low-cristobalite SiO₂(101) (single-silanol coverage: 4.9 nm⁻²), band of the Si-O stretch of O bonded to Hf and Si (mixed with the Hf-O stretch of O bonded to Hf and Si; one mode per cell) at the reacting site after the step Hf-O-H* + TiCl4 → Hf-O-TiCl3* + HCl (earlier: HfCl4 binds at O-H and loses Cl as HCl, then H2O replaces the grafted group's Cl with OH, releasing HCl (three times)), 1.6 nm² surface cell; r2SCAN+rVV10 (remark: the product may have lower forms); mean bond distance of the stretching bonds: 1.621 Å; longitudinal interatomic force constant (Cartesian IFC) of the bond: 24.1 eV/Å²; contrib. of named motion to band: 66 %